Calculated properties

- Cd0.861Pb0.139Se (P6_3mc), configurationally random alloy: r2SCAN+rVV10 V/N 29.4 Å3/atom
- Ag2PO3F (C2/c), O on F's site, in the growth that favours it most: r2SCAN with HSE06 band edges (remark: further charges may be stable) formation energy at the VBM for charge state 0 0.52 eV, formation energy at the VBM for charge state -1 1.84 eV
- SiSe2 (P21/c), F on Se's site, site 4e at 0.28 0.03 0.62, in the growth that favours it most: r2SCAN+rVV10 with HSE06 band edges formation energy at the VBM for charge state +1 -0.03 eV, formation energy at the VBM for charge state 0 2.04 eV, formation energy at the VBM for charge state -1 3.67 eV
- ZrB12 (zirconium boride) (Fm-3m), neutral zirconium vacancy (VZr), Zr-rich chemical potentials: DFT-r2SCAN defect formation enthalpy ΔHf 5.06 eV
- ZnBeO2 (zinc beryllium oxide) (I-42d), (101) face, half a plane of O termination above Zn, from the bulk band edges: DFT-r2SCAN electron affinity 2.71 eV
- intermetallic Y3IrCu2Al3 (P-62m), (10-10) face, Y termination above Cu: DFT-r2SCAN electron work function 2.96 eV
- PKU-5 (Al4B6O15), (10-10) surface, ending in O over B (out of BO2), O, BO (out of B4O4) and O, from the bulk band edges: DFT-r2SCAN electron affinity 1.99 eV
- Ba4WN4Cl2 (P2_1/m), (100) face, Ba termination above N, from the bulk band edges: DFT-HSE06 ionization energy 3.49 eV